Zr2TiRh3 (001) (Immm, #71), slab thickness = 21.9 Å / SG4 / work function Φ: 3.77 eV